compound, symmetry, system, method, average nearest-neighbor distance [Å], thickness t measured between outermost atomic centres [Å], a-axis lattice constant [Å], lattice parameter b [Å]
Sn3Zr2S3Se7, Cm, "free-standing 2D crystal, number of layers: 1", r2SCAN+D3(BJ), 2.623, 3.662, 3.763, 32.81